{"compound": "orthorhombic MoTi2Si6", "space_group": "C222, orthorhombic", "system": "neutral Mo vacancy defect, 36-atom host supercell, chemical potentials taken from the elemental phases", "method": "r²SCAN", "defect formation energy [eV]": 4.17}
{"compound": "monoclinic ordered Ga0.75Al0.25N", "space_group": "Pm, monoclinic", "system": "neutral N vacancy defect (site 3 of 4), 32-atom host supercell, chemical potentials taken from the elemental phases", "method": "GGA-PBEsol", "defect formation energy [eV]": 4.42}
{"compound": "MoSeTe", "system": "neutral Te antisite on the Se site in a sheet, 36-atom host supercell, chemical potentials taken from the elemental phases", "method": "GGA-PBE", "defect formation energy [eV]": 0.56}
{"compound": "hexagonal VNbN2", "space_group": "P-6, hexagonal", "system": "neutral Nb antisite on the vanadium site (site 2 of 3), 36-atom host supercell, chemical potentials taken from the elemental phases", "method": "GGA-PBEsol", "defect formation energy [eV]": 0.12}
{"compound": "trigonal ordered Mg0.25Zn0.75O", "space_group": "P3m1, trigonal", "system": "neutral Zn vacancy defect (site 1 of 3), 32-atom host supercell, chemical potentials taken from the elemental phases", "method": "r²SCAN", "defect formation energy [eV]": 6.08}
{"compound": "rhombohedral B2AsSb", "space_group": "R3m, rhombohedral", "system": "neutral interstitial B, 28-atom host supercell, chemical potentials taken from the elemental phases", "method": "revPBE+D3(BJ)", "remark": "doubtful: it includes the strain energy of another functional's geometry", "defect formation energy [eV]": 3.08}
{"compound": "willemite-II Si3N4", "system": "neutral Si vacancy defect, 28-atom simulation cell, Si-rich chemical potentials", "method": "LDA", "remark": "doubtful: it includes the strain energy of another functional's geometry", "defect formation energy [eV]": 11.30}
{"compound": "orthorhombic Sn2CuAg5", "space_group": "Pmm2, orthorhombic", "system": "neutral Ag vacancy defect (site 2 of 3), 32-atom host supercell, chemical potentials taken from the elemental phases", "method": "SevenNet-l3i5 (machine-learned potential)", "defect formation energy [eV]": 0.31}